Computed values

When a (100)-oriented NiSi₃ surface (P2₁/m, no. 11) is calculated with r2SCAN (remark: on (100), nearest to Si), the energy barrier for H₂O dissociation from the molecularly adsorbed state (r²SCAN) is 0.64 eV, the kinetic barrier to dissociative adsorption of H₂O gas with the r2SCAN meta-GGA is 0.30 eV and the DFT-r2SCAN transition-state energy for bond cleavage in H₂O is 0.296 eV.

We ran r2SCAN+D4 on Sb₈Te₃ (R3̄m, no. 166) and found that its shear elastic modulus is 22 GPa and its E-modulus is 55 GPa.

When the (011) surface of Lu7Ni2Te2 (Imm2) is calculated with r2SCAN, the γ_surf is 0.81 J/m2.

We ran HSE06 on BaCa2(CO3)2F2 (Cmcm) and found that its calculated bandgap energy is 6.78 eV.

When CaGdAlO₄ (I4mm, no. 107) is calculated with r2SCAN, the total magnetic moment per atom is 0.00 Bohr magnetons per atom.

We ran r2SCAN on a (105)-oriented RuRh₂ surface (I4/mmm, no. 139) and found that its γ_surf is 2.64 J/m2.

We ran HSE06 on Tm4N3S (R-3m) (remark: 4f levels left out) and found that its calculated bandgap energy is 0.00 eV.

When HgCd₄Te₅ (R3m, no. 160) is calculated with r2SCAN+rVV10, the bulk modulus K is 41 GPa.